Calculated properties

1. La$_{6}$In$_{2}$Al(10-10) slab (P-62m), d$_{slab}$ = 7.3 Å: r2SCAN surface formation energy 0.88 J m⁻²
2. Ta$_{2}$Al(101) slab (I4/mcm), d$_{slab}$ = 13.9 Å: r²SCAN+SOC surface formation energy 2.59 J m⁻²
3. PtCuZn$_{3}$(001) slab (C2/c), d$_{slab}$ = 8.7 Å: r²SCAN+SOC (remark: doubtful: it includes the strain energy of another functional's geometry) surface formation energy 1.15 J m⁻²
4. Y$_{2}$GaTe(001) slab (Cmcm), d$_{slab}$ = 4.1 Å: PBEsol surface formation energy 1.06 J m⁻²
5. MgNb$_{2}$Ir$_{3}$(110) slab (P4/mmm), d$_{slab}$ = 8.3 Å: PET-OMat-S (machine-learned potential) surface formation energy 2.24 J m⁻²
6. Ba$_{3}$Si$_{2}$As$_{4}$(001) slab (C2/c), d$_{slab}$ = 6.5 Å: PBEsol surface formation energy 0.37 J m⁻²
7. MnAu$_{4}$Ag(101) slab (P4/mmm), d$_{slab}$ = 9.4 Å: r2SCAN (remark: not the ground state) surface formation energy 1.25 J m⁻²
8. VTaO$_{4}$(010) slab (P2$_{1}$/c), d$_{slab}$ = 7.0 Å: MACE-MPA-0 (machine-learned potential) surface formation energy 1.09 J m⁻²
9. arsenopyrite-type FeAsSe(010) slab, d$_{slab}$ = 14.5 Å: r²SCAN+rVV10 surface formation energy 1.41 J m⁻²
10. ZrCr$_{2}$Al$_{4}$(101) slab (I4/mmm), d$_{slab}$ = 3.9 Å: LDA (remark: doubtful: it includes the strain energy of another functional's geometry) surface formation energy 1.78 J m⁻²
11. NiVO4 (C2/m), (001) surface, 12.0 Å film: CHGNet 0.3.0 (machine-learned potential) surface formation energy 0.24 J m⁻²
12. In$_{2}$GaTe$_{2}$Se(100) slab (Imm2), d$_{slab}$ = 8.4 Å: HSE06 (remark: doubtful: it includes the strain energy of another functional's geometry) surface formation energy 0.27 J m⁻²
13. BeP$_{2}$(001) slab (P4$_{1}$2$_{1}$2), d$_{slab}$ = 8.5 Å: LDA (remark: doubtful: it includes the strain energy of another functional's geometry) surface formation energy 0.96 J m⁻²
14. MgRu$_{2}$Sn$_{2}$(100) slab (P4/mbm), d$_{slab}$ = 7.4 Å: TM (remark: doubtful: it includes the strain energy of another functional's geometry) surface formation energy 2.11 J m⁻²
15. Sc$_{2}$RuZn$_{2}$(101) slab (I4/mmm), d$_{slab}$ = 6.3 Å: r²SCAN+SOC (remark: doubtful: it includes the strain energy of another functional's geometry) surface formation energy 1.71 J m⁻²
16. CuAl$_{4}$(110) slab (I4/mmm), d$_{slab}$ = 6.0 Å: LDA surface formation energy 1.24 J m⁻²
17. Y5Cu4Al (P4/mmm), (110) surface, 9.7 Å film: HSE06 (remark: doubtful: it includes the strain energy of another functional's geometry) surface formation energy 1.16 J m⁻²
18. AgGaTe$_{2}$(11-20) slab (R3m), d$_{slab}$ = 8.9 Å: r2SCAN surface formation energy 0.12 J m⁻²
19. ordered MgSe$_{0.5}$Te$_{0.5}$(10-10) slab (R-3m), d$_{slab}$ = 10.4 Å: HSE06 surface formation energy 0.71 J m⁻²
20. NiCu$_{4}$(101) slab (I4/mmm), d$_{slab}$ = 7.4 Å: r²SCAN+rVV10 (remark: doubtful: it includes the strain energy of another functional's geometry) surface formation energy 2.34 J m⁻²
21. K$_{2}$TlBr$_{3}$(001) slab (Immm), d$_{slab}$ = 20.9 Å: LDA (remark: doubtful: it includes the strain energy of another functional's geometry) surface formation energy 0.27 J m⁻²
22. Ti$_{3}$Ru(010) slab (Immm), d$_{slab}$ = 4.4 Å: PET-OMAD-S (machine-learned potential) surface formation energy 2.01 J m⁻²
23. AgInSeTe (R3m), (11-20) surface, 8.9 Å film: LDA (remark: doubtful: it includes the strain energy of another functional's geometry) surface formation energy 0.29 J m⁻²
24. WIr2In (P4/mmm), (110) surface, 4.0 Å film: PBEsol surface formation energy 2.50 J m⁻²
25. InScO$_{3}$(11-20) slab (P6$_{3}$/mmc), d$_{slab}$ = 5.1 Å: PBEsol surface formation energy 1.32 J m⁻²
26. alpha-spodumene (LiAlSi$_{2}$O$_{6}$), (001)-oriented surface, d$_{slab}$ = 9.8 Å: PBEsol surface formation energy 1.47 J m⁻²
27. ordered Hg$_{0.6}$Zn$_{0.4}$Te(100) slab (C2), d$_{slab}$ = 20.0 Å: r²SCAN+D3(BJ) surface formation energy 0.55 J m⁻²
28. LaYS$_{3}$(110) slab (P2$_{1}$/m), d$_{slab}$ = 10.6 Å: r2SCAN surface formation energy 0.77 J m⁻²
29. InGaAlP3 (Cmc21), (110) surface, 7.7 Å film: HSE06 surface formation energy 0.72 J m⁻²
30. Y$_{3}$Cu$_{4}$Si$_{2}$(110) slab (C2/m), d$_{slab}$ = 7.6 Å: HISS (remark: doubtful: it includes the strain energy of another functional's geometry) surface formation energy 1.72 J m⁻²
31. HfRuPdGa (I-4m2), (100) surface, 10.5 Å film: PET-OMAD-S (machine-learned potential) surface formation energy 1.82 J m⁻²
32. ZnAlNO(100) slab (Pca2$_{1}$), d$_{slab}$ = 5.5 Å: r²SCAN+D3(BJ)-ATM surface formation energy 1.64 J m⁻²